Computed values

Compound & System & Functional & Remark & Result \\
\hline
clean α-Al2O3(0001) surface & ordered monolayer of the carboxylic acid C8H8O2 (R-COOH → RCOO* + H*, R = benzyl, H* on a surface anion) & BEEF-vdW on rev-vdW-DF2 geometries & not checked against measurements; a small difference, which magnifies errors & reaction energy per added molecule (on going from 2.56 to 3.41 per nm², negative if favourable) -2.3 eV \\
clean GaN(10-10) & ordered monolayer of the carboxylic acid C9H18O2 (R-COOH → RCOO* + H*, R = octyl, H* on a surface anion) & r²SCAN+rVV10 on rev-vdW-DF2 geometries & not checked against measurements; a small difference, which magnifies errors & reaction energy per added molecule (on going from 2.43 to 3.04 per nm², negative if favourable) -4.3 eV; reaction energy per added molecule (on going from 3.04 to 4.06 per nm², negative if favourable) -2.8 eV \\
bare Ru(0001) & ordered monolayer of the amine C10H6F17N (R-NH2 → RNH2*, R = 1H,1H,2H,2H-perfluorodecyl) & optB88-vdW on rev-vdW-DF2 geometries & not checked against measurements; a small difference, which magnifies errors & reaction energy per added molecule (on going from 2.27 to 2.65 per nm², negative if favourable) -2.7 eV; reaction energy per added molecule (on going from 2.65 to 3.17 per nm², negative if favourable) -1.6 eV \\
(111) face of bare rhodium & ordered monolayer of the phosphonic acid C10H6F17O3P (R-PO(OH)2 → RPO3* + H2, R = 1H,1H,2H,2H-perfluorodecyl) & optB88-vdW on rev-vdW-DF2 geometries & not checked against measurements; a small difference, which magnifies errors & reaction energy per added molecule (on going from 2.30 to 2.68 per nm², negative if favourable) -2.6 eV; reaction energy per added molecule (on going from 2.68 to 3.22 per nm², negative if favourable) -2.4 eV \\
clean AlN(10-10) & ordered monolayer of the phosphonic acid C12H27O3P (R-PO(OH)2 → RPO3H* + H*, R = dodecyl, H* on a surface anion) & rev-vdW-DF2 & not checked against measurements; a small difference, which magnifies errors; at one density or more, protons moved, so the layer isn't quite the equation's product & reaction energy per added molecule (on going from 2.59 to 3.24 per nm², negative if favourable) -7.8 eV \\
bare MgO(100) & ordered monolayer of the phosphonic acid C4H11O3P (R-PO(OH)2 → RPO3H* + H*, R = butyl, H* on a surface anion) & BEEF-vdW on rev-vdW-DF2 geometries & not checked against measurements; a small difference, which magnifies errors; at one density or more, protons moved, so the layer isn't quite the equation's product; at one density or more, the molecules pull a cation off the surface, and may etch it & reaction energy per added molecule (on going from 3.79 to 4.55 per nm², negative if favourable) -4.6 eV \\
diamond(111), with one H on each top C atom & ordered monolayer of the alkyne C12H5F17 (C-H* + R-C≡CH → C-CH=CHR*, R = 1H,1H,2H,2H-perfluorodecyl) & BEEF-vdW on rev-vdW-DF2 geometries & not checked against measurements; a small difference, which magnifies errors & reaction energy per added molecule (on going from 2.61 to 3.04 per nm², negative if favourable) -2.3 eV; reaction energy per added molecule (on going from 3.04 to 3.65 per nm², negative if favourable) -1.5 eV \\
hydroxylated wurtzite ZnO(0001), with 5.6 bridging OH per nm² & ordered monolayer of the aminosilane C22H49NSi (O-H* + R-SiMe2(NMe2) → O-SiMe2R* + HNMe2, R = octadecyl) & optB88-vdW on rev-vdW-DF2 geometries & not checked against measurements; the polar slab has an unscreened field; a small difference, which magnifies errors & reaction energy per added molecule (on going from 2.22 to 2.77 per nm², negative if favourable) -3.3 eV \\